Calculated properties

* low-density a-InGaZnO4 (ρ = 4.75 g/cm³), H atom (neighbours Ga at 1.58 Å (which has 3 O), In at 2.21 Å (4 O); nearest O at 2.72 and 2.76 Å) at an O vacancy holding one H (charge -1; as H on metal; the missing O was bonded to 2 In and 1 Ga; nearest metals Ga at 1.6 Å, In at 2.3 Å, Ga at 3.3 Å, In at 3.6 Å and In at 3.7 Å): HSE06 on r2SCAN geometries (remark: such values missed their lab check, which had only other elements; a learned potential made the glass; metals trap two of the electrons, and in HSE06 such forms are almost never as stable as charge +1) ²H quadrupole coupling C_Q (eQV_zz/h) 0.085 MHz, quadrupole asymmetry parameter η 0.07